{"formula": "monoclinic ZrO2", "sg": "P21/c", "case": "interstitial F next to interstitial H, charge +1, spin 1/2, about C1 symmetry, nucleus: Zr with 7 O at 2.06 to 2.27 Å, 3.06 Å from the atom with the most spin", "xc": "HSE06", "remark": "the isotropic part is numerically unsure by about 3 MHz; the isotropic part lacks core polarization", "zirconium-91 principal hyperfine coupling (smallest in magnitude) [MHz]": 3.80, "zirconium-91 principal hyperfine coupling (intermediate in magnitude) [MHz]": 4.06, "A(⁹¹Zr) principal value (largest in magnitude) [MHz]": 4.28}
{"formula": "HfZrO₄ (HZO)", "sg": "Pc", "case": "point defect Ge_Hf, polar orthorhombic phase, Hf and Zr in alternate (001) planes, charge +1, spin 1/2, about C1 symmetry, nucleus: Zr with 7 O at 2.01 to 2.39 Å, 2.39 Å from the atom with the most spin", "xc": "HSE06", "remark": "the isotropic part is numerically unsure by about 3 MHz; the isotropic part lacks core polarization", "zirconium-91 principal hyperfine coupling (smallest in magnitude) [MHz]": 3.11, "zirconium-91 principal hyperfine coupling (intermediate in magnitude) [MHz]": 4.24, "A(⁹¹Zr) principal value (largest in magnitude) [MHz]": 4.48}